Calculated properties

formula; symmetry; system; functional; result; measured
GdCsGeSe₄; P2₁2₁2₁; -; PBE+U; "unit-cell edge length a 6.847 angstrom; b lattice parameter 7.172 angstrom; c lattice constant 18.80 angstrom"; -
Hf₂Ba₂Se₃Te₃; P6̄m2; -; PBE; "unit-cell edge length a 7.565 angstrom; c lattice constant 6.529 angstrom; ρ 6.421 g cm⁻³; mean nearest-neighbor separation 2.961 angstrom; minimum distance from Hf to its nearest neighbors 2.679 angstrom; first-shell Hf bond distance (max.) 3.403 angstrom"; -
VSmP₄; Pbam; -; PBE; "unit-cell edge length a 8.746 angstrom; b lattice parameter 13.35 angstrom; c lattice constant 3.638 angstrom"; -
Sn₃Ga₂Eu₄Mg₃; P6₃/mmc; -; PBE+U; "unit-cell edge length a 6.272 angstrom; c lattice constant 19.74 angstrom"; -
NbTi; Pmm2; -; PBEsol; "unit-cell edge length a 2.712 angstrom; b lattice parameter 4.660 angstrom; c lattice constant 8.138 angstrom; ρ 6.819 g cm⁻³; mean nearest-neighbor separation 2.697 angstrom"; -
Mg₂AsTe₂; P6₃/mmc; at 1.5 GPa; PBEsol; "unit-cell edge length a 3.922 angstrom; c lattice constant 17.89 angstrom; ρ 5.279 g cm⁻³; mean nearest-neighbor separation 2.800 angstrom; minimum distance from As to its nearest neighbors 2.712 angstrom; first-shell As bond distance (max.) 2.712 angstrom"; -
Ge₂SbGaTe₅; P3m1; -1.2% biaxial strain in the (0001) plane; rev-vdW-DF2; "unit-cell edge length a 4.144 angstrom; c lattice constant 16.99 angstrom; ρ 6.405 g cm⁻³; mean nearest-neighbor separation 2.915 angstrom; minimum distance from Ga to its nearest neighbors 2.767 angstrom; first-shell Ga bond distance (max.) 3.086 angstrom"; -
wurtzite zinc(II) oxide; P6₃mc; -; PBEsol; "unit-cell edge length a 3.230 angstrom; c lattice constant 5.215 angstrom; ρ 5.737 g cm⁻³; mean nearest-neighbor separation 1.969 angstrom; minimum distance from O to its nearest neighbors 1.969 angstrom; first-shell O bond distance (max.) 1.976 angstrom"; a = 3.249, c = 5.207 Å (wurtzite, 298 K, natural zincite), density 5.7 g/cm³ (zincite)
Cd₄BeSe₂Te₃; Cm; -; r2SCAN; "unit-cell edge length a 22.74 angstrom; b lattice parameter 4.370 angstrom; c lattice constant 6.232 angstrom; ρ 5.568 g cm⁻³; mean nearest-neighbor separation 2.574 angstrom; conventional unit cell angle β 105.7 degrees"; -
Al₃Ge₂; P4/mbm; -; PBE; "unit-cell edge length a 7.732 angstrom; c lattice constant 3.037 angstrom; ρ 4.137 g cm⁻³; mean nearest-neighbor separation 2.739 angstrom"; -
Ru₅Nb₂Ta₂Ti; P4/mmm; at 2.5 GPa; r2SCAN; "unit-cell edge length a 3.054 angstrom; c lattice constant 16.52 angstrom; ρ 11.87 g cm⁻³; mean nearest-neighbor separation 2.683 angstrom; minimum distance from Ta to its nearest neighbors 2.660 angstrom; first-shell Ta bond distance (max.) 3.373 angstrom"; -
Co₂FeSi₆; P3̄m1; +2% uniaxial strain along [0001]; PBEsol; "unit-cell edge length a 3.733 angstrom; c lattice constant 9.434 angstrom; ρ 4.990 g cm⁻³; mean nearest-neighbor separation 2.303 angstrom; minimum distance from Co to its nearest neighbors 2.290 angstrom; first-shell Co bond distance (max.) 2.333 angstrom"; -